First-principles data

When orthorhombic RhNi3Fe2 [Cmmm, no. 65] is calculated with DFT-r2SCAN, the ρλ along the worst axis is 11.6 ×10⁻¹⁶ Ω m² and the transport spin polarization P_t is 58 %.

We ran r2SCAN+rVV10 on monoclinic Sn2URb3S6 [C2/m, no. 12] and found that its electron effective mass along [010] is 6.1 m₀ and its a-axis electron effective mass is 14 m₀.

We ran DFT-r2SCAN on tetragonal Ga2Nb5Sb [I4/mcm, no. 140] (remark: metallic, and in good metals electrons carry most of the heat) and found that its Pugh ratio (K/G) is 1.72, its longitudinal sound velocity is 6.09 km/s, its v_t is 3.48 km/s, its average acoustic velocity is 3.87 km/s, its Debye temperature θ_D is 443 K and its κ_min is 1.1 W/(m K).

We ran r2SCAN+U on tetragonal MoVGaO6 [P4_2nm, no. 102] and found that its energy separation to the next valence band of the same spin is 0.00 eV.

When rhombohedral Ba2GeIr3O12 [R-3m, no. 166] is calculated with DFT-r2SCAN, the Ir 5d orbital occupancy per atom is 6.2, the E_F-referenced center of mass of the occupied Ir 5d partial DOS is -4.44 eV, the O 2p orbital occupancy per atom is 4.9 and the E_F-referenced center of mass of the occupied O 2p partial DOS is -3.72 eV.

We ran r2SCAN+rVV10 on rhombohedral Mn3TeS8 [R-3m, no. 166] and found that its incompressibility is 39 GPa.

We ran DFT-r2SCAN on monoclinic SnPbAg2F8 [P2/m, no. 10] and found that its density of states effective mass for electrons is 0.98 m₀, its effective conduction band density of states (300 K) is 2.4e+19 cm⁻³, its energy distance from the lowest conduction band to the next is 1.56 eV, its effective mass of a hole (m*_h) is 8.1 m₀, its hole density-of-states effective mass is 11 m₀ and its valence-band effective DOS at room temperature is 9e+20 cm⁻³.

We ran DFT-r2SCAN on Y2ScZn3 [P-3m1] and found that its shear modulus G is 40.9 GPa, its modulus of elasticity is 103 GPa, its transverse contraction ratio is 0.26, its crystal density is 5.45 g cm⁻³, its bulk modulus B is 70.2 GPa and its universal elastic anisotropy index is 0.59.